Formula	Space group	Case	Theory	Remark	b(¹⁸³W) (hyperfine tensor with A∥ = a + 2b) [MHz]
sapphire (aluminum oxide)	-	W in an interstitial position (Wᵢ), charge +1, spin 1/2, about Ci symmetry, nucleus: W with 6 O at 2.13 to 2.15 Å and 2 Al at 2.28 Å, part of the defect and with the most spin	r2SCAN on HSE06 geometries	transition-metal guests' couplings missed their lab check; the orbital term is left out, and may be large; the isotropic part lacks core polarization; in a test radical the isotropic part was over 25% off the all-electron value	17.9
monoclinic HfO2	P21/c	interstitial W, charge +3, spin 1/2, about C1 symmetry, nucleus: W with 7 O at 2.03 to 2.28 Å and 1 Hf at 2.52 Å, part of the defect and with the most spin	r2SCAN on HSE06 geometries	transition-metal guests' couplings missed their lab check; the orbital term is left out, and may be large; the isotropic part lacks core polarization; in a test radical the isotropic part was over 25% off the all-electron value	24.3
InGaZnO4	P2/m	W on In's site next to a vacancy of In, Ga and Zn ordered in rows, charge +2, spin 1, on the In site with 6 O at a mean 2.19 Å and the In site with 6 O at a mean 2.19 Å, about C2 symmetry, nucleus: W with 6 O at 1.80 to 2.07 Å, part of the defect, 5.2 Å from the atom with the most spin	r2SCAN on HSE06 geometries	transition-metal guests' couplings missed their lab check; the isotropic part lacks core polarization; in a test radical the isotropic part was over 25% off the all-electron value	0.01